Simulation summary

NbB6 (R-3m); r²SCAN; B0 259 GPa
monoclinic Cu3GeSi2O9 (P2_1/m); r2SCAN+U; B0 50 GPa
ReFe (P4/nmm); r²SCAN; B0 249 GPa
Mg6CoO8 (Fm-3m); r2SCAN+U; B0 154 GPa
monoclinic manganese aluminum nitride (MnAl3N4) (Cm); r²SCAN; B0 197 GPa
tetragonal YbLi2GeTe4 (I-42m); r2SCAN+rVV10; B0 29 GPa
hexagonal zirconium osmium boride (ZrOs3B2) (P6/mmm); r²SCAN; B0 305 GPa
orthorhombic Al3PdY2LaSi2 (Amm2); r²SCAN; B0 91 GPa
orthorhombic sodium manganese iron oxide (NaMn2FeO4) (Pmn2_1); r2SCAN+U; B0 101 GPa
trigonal copper cobalt oxide (CuCo3O5) (P3m1); r2SCAN+U; B0 87 GPa
CuMg2InSe4 (I-42m); r²SCAN; B0 55 GPa
monoclinic thallium tin sulfide (Tl4SnS3) (Cc); r2SCAN+rVV10; B0 22 GPa
tetragonal Fe-Co-Al compound Fe3Co4Al (P4/mbm); r²SCAN; B0 204 GPa
Ti9Fe2Ru18B8 (P4/mbm); r²SCAN; B0 260 GPa
monoclinic Na2TeI6 (P2_1/c); r2SCAN+rVV10; B0 15 GPa
rhombohedral Be2Mg2ON2 (R-3m); r²SCAN; B0 188 GPa
monoclinic magnesium vanadium oxide (Mg4VO5) (C2/c); r2SCAN+U; B0 170 GPa
orthorhombic molybdenum pentoxide (Mo2O5) (Cccm); r2SCAN+U; B0 48 GPa
hexagonal tungsten rhenium carbide (W2Re3C5) (P-6m2); r²SCAN; B0 423 GPa
Cu18Zn2O15 (I41/a); r2SCAN+rVV10; B0 141 GPa
rhombohedral ruthenium boride (Ru3B4) (R-3m); r²SCAN; B0 317 GPa
tetragonal La-Ni-Al compound La2NiAl7 (I4_1md); r²SCAN; B0 81 GPa
FePSe (P21/c); r²SCAN; B0 147 GPa
Mg4Hf2TaV2N9 (C2/m); r²SCAN; B0 209 GPa